clean TiN(100), dicarbonyl(cyclopentadienyl)(ethyl)ruthenium adsorbed on a full inhibitor layer of aniline (bound by aniline → C6H6N* + ½ H2; 4.5 per nm²), less one molecule per cell,, supercell area of 1.78 nm² by r2SCAN+rVV10 (remark: not checked against measurements) -> molecular adsorption energy (negative if bound) -0.88 eV
bare Cu(111) slab, reaction C6H5S* + H2 → PhSH + H* at a full inhibitor layer of benzenethiol (bound by PhSH → C6H5S* + ½ H2; 5.4 per nm²), supercell area of 1.48 nm² by optB88-vdW//r2SCAN+rVV10 (remark: r2SCAN+rVV10 missed its lab check on layers' densities and losses) -> reaction energy (from the separated reactants to the adsorbed products) 0.35 eV, reaction energy (from the separated reactants to the separated products) 1.31 eV, reaction energy (from the separated reactants to the separated products, with the surface annealed) 0.78 eV, desorption energy of the gaseous product 0.95 eV
bare cubic TaN(100), distorted, reaction Hf(NEtMe)4 → C12H31HfN4* + H* (by C-H scission, with the H going to the surface's N; Hf(NEtMe)4 = tetrakis(ethylmethylamido)hafnium), 1.54 nm² cell by r2SCAN+rVV10 (remark: a structure isn't fully relaxed; the ideal slab's distortion is peculiar to this cell) -> Bader charge of the reacting Ta atom at the transition state 1.75 e, Bader charge of the reacting N atom at the transition state -1.61 e, Bader charge of the reacting C atom at the transition state -0.38 e, Bader charge of the reacting H atom at the transition state 0.34 e
bare W(110) slab, reaction Hf(OtBu)4 → C16H35HfO4* + H* (by C-H scission; Hf(OtBu)4 = tetrakis(tert-butoxo)hafnium) at a full inhibitor layer of butanethiol (bound by BuSH → C4H9S* + ½ H2; 6.1 per nm²), A = 1.48 nm², P = 10 Pa by transition-state theory on rev-vdW-DF2//r2SCAN+rVV10 (remark: not checked against measurements; from a constrained structure, not a true saddle; with estimated vibrations) -> Arrhenius activation energy of the reaction from the adsorbed state (250 °C) 6.61 eV, log10 of the rate constant of the reaction from the adsorbed state in s⁻¹ (250 °C) -53.9, log10 of the reaction probability per collision (250 °C) -70.6
bare amorphous HfO2, reaction [C6H5N]H* + Ru(EtCp)2 → [C6H5N]Ru(EtCp)* + EtCpH (Ru(EtCp)2 = bis(ethylcyclopentadienyl)ruthenium) at a full inhibitor layer of aniline (bound by aniline → C6H6N* + H*; 1.7 per nm²), 1.19 nm² cell, gas at 10 Pa by transition-state theory on r2SCAN+rVV10 (remark: not checked against measurements; crowded by its periodic images; one patch of a glass that a learned potential made; with estimated vibrations) -> Arrhenius activation energy of the reaction from the adsorbed state (250 °C) 3.26 eV, log10 of the prefactor of the reaction from the adsorbed state in s⁻¹ (250 °C) 13.9, log10 of the rate constant of the reaction from the adsorbed state in s⁻¹ (250 °C) -17.5
OH-terminated amorphous SiO2 (4.1 OH nm⁻²), reaction O-H* + Si(NCO)4 → O-Si(NCO)3* + HNCO at a full inhibitor layer of (dimethylamino)trimethylsilane (bound by SiMe3(NMe2) + H* → SiC3H9* + C2H7N; 2.8 per nm²), less one molecule per cell,, supercell area of 1.45 nm² by ωB97M-V//r2SCAN+rVV10 (remark: not checked against measurements; one patch of a glass that a learned potential made; the slab has a lower form) -> transition-state energy (relative to the separated reactants) 0.80 eV, activation barrier (from the adsorbed state) 1.77 eV, shift of the transition-state energy by the inhibitor (inhibited less uninhibited surface, each at its best site) 0.42 eV, reaction energy (from the separated reactants to the adsorbed products) -0.97 eV, reaction energy (from the separated reactants to the separated products) -0.51 eV
(0001) surface of wurtzite CoO bearing 5.7 bridging OH groups per square nanometre, representing cobalt native oxide, reaction Ru(tmm)(CO)3 → Ru(tmm)(CO)2* + CO (Ru(tmm)(CO)3 = tricarbonyl(trimethylenemethane)ruthenium) at a full inhibitor layer of aniline (bound by aniline + OH* → C6H6N* + H2O; 3.6 per nm²), supercell area of 1.40 nm² by optB88-vdW//r2SCAN+rVV10 (remark: not checked against measurements; this method nearly closes the oxide's gap) -> reaction energy (from the separated reactants to the adsorbed products) 1.45 eV, reaction energy (from the separated reactants to the separated products) 1.48 eV
amorphous MoO3 with 4.1 OH per nm² (a model of molybdenum's native oxide), bis(ethylcyclopentadienyl)ruthenium adsorbed on a full inhibitor layer of acetic acid (bound by AcOH + OH* → C2H3O2* + H2O; 4.1 per nm²), 1.46 nm² cell by r2SCAN+rVV10 (remark: not checked against measurements; a structure isn't fully relaxed; its electronic state is in doubt; one patch of a glass that a learned potential made; the reference layer relaxed to a lower form) -> molecular adsorption energy (negative if bound) -0.70 eV
OH-terminated amorphous Al2O3 (7.2 OH nm⁻²), reaction C11H19O2* + H2 → Hthd + H* at a full inhibitor layer of 2,2,6,6-tetramethyl-3,5-heptanedione (enol) (bound by Hthd + OH* → C11H19O2* + H2O; 1.8 per nm²), supercell area of 1.11 nm² by ωB97M-V//r2SCAN+rVV10 (remark: r2SCAN+rVV10 missed its lab check on layers' densities and losses; a higher saddle may lie on the way; crowded by its periodic images; one patch of a glass that a learned potential made; the slab has a lower form) -> activation barrier (from the adsorbed state) 2.11 eV, transition-state energy (relative to the separated reactants) 1.94 eV
bare Ru(0001) slab, reaction C11H19O2* + H2O → Hthd + OH* at a full inhibitor layer of 2,2,6,6-tetramethyl-3,5-heptanedione (enol) (bound by Hthd → C11H19O2* + ½ H2; 1.9 per nm²), supercell area of 1.57 nm² by rev-vdW-DF2//r2SCAN+rVV10 (remark: r2SCAN+rVV10 missed its lab check on layers' densities and losses; the reference surface relaxed to a lower form) -> activation barrier (from the adsorbed state) 0.53 eV, transition-state energy (relative to the separated reactants) -0.66 eV, reaction energy (from the separated reactants to the adsorbed products) -0.72 eV, reaction energy (from the separated reactants to the separated products) 0.34 eV, desorption energy of the gaseous product 1.05 eV
hydroxylated wz-ZnO(0001) slab with a bridging OH surface density of 5.6 nm⁻², MoCl5 adsorbed on a full inhibitor layer of aniline (bound by aniline + OH* → C6H6N* + H2O; 4.9 per nm²), supercell area of 1.44 nm² by r2SCAN+rVV10 (remark: not checked against measurements; the adsorbed precursor is ionized, so this holds only at about one per cell; the polar slab has an unscreened field) -> molecular adsorption energy (negative if bound) -0.99 eV
β-Si3N4(0001) with 6.0 OH and 6.0 NH per nm², carrying the product of Mo(cht)(CO)3 → Mo(cht)(CO)2* + CO, reaction Mo(cht)(CO)2* + H2 → MoH(CO)2(cht·H)*, supercell area of 1.50 nm² by rev-vdW-DF2//r2SCAN+rVV10 (remark: not checked against measurements; an approximate top, which may be no true saddle; the precursor's own reaction is doubtful; the slab has a lower form) -> activation barrier (from the adsorbed state) 1.40 eV, transition-state energy (relative to the separated reactants) 1.33 eV
H-passivated Ge(100)-2×1 with each dimer atom bonded to one H, reaction Ge-H* + HfCl4 → Ge-Cl* + HfHCl3, supercell area of 1.28 nm² by HSE06-D3(BJ)//r2SCAN+rVV10 (remark: r2SCAN+rVV10 missed its lab check on barriers) -> activation barrier (from the adsorbed state) 1.24 eV, transition-state energy (relative to the separated reactants) 0.45 eV
bare Pt(111) slab, reaction HfCp(NMe2)3 → Hf(NMe2)3* + C5H5* (HfCp(NMe2)3 = (cyclopentadienyl)tris(dimethylamido)hafnium), supercell area of 1.07 nm² by RPBE//r2SCAN+rVV10 (remark: not checked against measurements; its electronic state is in doubt) -> reaction energy (from the separated reactants to the adsorbed products, with the surface annealed) 0.00 eV
bare Rh(111) slab, reaction Ru(EtCp)2 → C14H17Ru* + H* (by C-H scission; Ru(EtCp)2 = bis(ethylcyclopentadienyl)ruthenium) at a full inhibitor layer of butanethiol (bound by BuSH → C4H9S* + ½ H2; 7.0 per nm²), A = 0.99 nm², P = 10 Pa by transition-state theory on r2SCAN+rVV10 (remark: not checked against measurements; a surface atom is drawn up, over an unknown barrier; from a constrained structure, not a true saddle; r2SCAN+rVV10's magnetism here may be an artefact; the final products' energy is unknown; with estimated vibrations) -> log10 of the net rate per site in s⁻¹, ignoring competing reactions (150 °C) -57.7, log10 of the net rate per site in s⁻¹, ignoring competing reactions (250 °C) -46.9, log10 of the net rate per site in s⁻¹, ignoring competing reactions (350 °C) -39.6
amorphous-like RuO2 layer on Ru(0001) with 3.8 surface OH per nm² (modelling Ru's native oxide), reaction CoCp2 → C10H9Co* + H* (by C-H scission, and then H2O leaves to the gas, taking the surface's OH with it; CoCp2 = bis(cyclopentadienyl)cobalt), A = 1.57 nm², P = 10 Pa by transition-state theory on r2SCAN+rVV10 (remark: this method missed its lab check on sticking probabilities; an upper limit; crowded by its periodic images; one patch of a glass that a learned potential made; the adsorbed molecule is an ion) -> log10 of the net rate per site in s⁻¹, ignoring competing reactions (150 °C) -2.3, log10 of the net rate per site in s⁻¹, ignoring competing reactions (250 °C) 0.4, log10 of the net rate per site in s⁻¹, ignoring competing reactions (350 °C) 2.3, log10 of the net rate per site in s⁻¹, ignoring competing reactions (450 °C) 3.4